r2SCAN meta-GGA predicts that orthorhombic Y₄GaCSb (Cmcm) has an interband ε2 (3 eV) of 12 and an interband ε2 (5 eV) of 7.4.
r2SCAN meta-GGA gives tetragonal Ti₂RuZn (P4/mmm) an interband ε2 (0.5 eV) of 40, an interband ε2 (0.75 eV) of 33, an interband ε2 (1 eV) of 23, an interband ε2 (1.25 eV) of 29, an interband ε2 (1.5 eV) of 36 and an interband ε2 (2 eV) of 27.